{"compound": "NdGaO3", "space_group": "Pnma", "method": "HSE06", "remark": "4f moments left out", "net magnetic moment μ [μ_B/atom]": 0.00}
{"compound": "pyrochlore LHO", "method": "G₀W₀@r2SCAN", "bandgap calculated with G0W0 [eV]": 6.48, "observed": "La2Hf2O7 (Fd-3m): band gap = 5.6 eV (film, photoconductivity)"}
{"compound": "WCo7", "space_group": "P-6m2", "system": "interstitial Ni", "method": "r2SCAN", "remark": "with one Co atom pushed out of its site", "relaxation volume of one Ni interstitial [Å^3]": 23.9}
{"compound": "Nb₄Co₂Se₁₃", "space_group": "C2/m, monoclinic", "method": "r2SCAN+rVV10", "net magnetic moment μ [μ_B/atom]": 0.00}
{"compound": "SnAu₂SrS₄", "space_group": "I222, orthorhombic", "method": "an optimally tuned hybrid (PBE-based, with a spin-orbit correction)", "computed optimally tuned hybrid-functional separation between the lowest direct gap and the fundamental gap [eV]": 0.50}
{"compound": "PtAgAsS₂", "space_group": "Cmc2₁, orthorhombic", "method": "r2SCAN", "heat of formation [eV/atom]": -0.37}
{"compound": "rhombohedral dibismuth tritelluride", "method": "HSE06", "isolated monolayer bandgap (HSE06) [eV]": 1.52}
{"compound": "ordered Mg₀.₅Hg₀.₅Te", "space_group": "R3m, rhombohedral", "system": "neutral mercury vacancy defect (v_Hg)", "method": "r2SCAN", "change in total supercell magnetisation on introducing a vacancy [μ_B]": 0.00}
{"compound": "Bi₃YO₆", "space_group": "Ia3̄, cubic", "method": "r2SCAN", "heat of formation [eV/atom]": -1.85}
{"compound": "WV₄Ti", "space_group": "F4̄3m, cubic", "method": "r2SCAN", "theoretical density [g/cm3]": 8.44, "decomposition energy ΔE_d (compound minus competing phases) [meV per atom]": 20, "E_coh per atom [eV/atom]": 5.24, "total density of states (TDOS) at E_F [per eV per atom]": 1.68}
{"compound": "NaKSe₂O₇", "space_group": "P1̄, triclinic", "method": "r2SCAN", "net magnetic moment μ [μ_B/atom]": 0.00}
{"compound": "Cr₃GaMg₂S₈", "space_group": "R3̄m, rhombohedral", "method": "HSE06", "computed energy band gap [eV]": 2.37}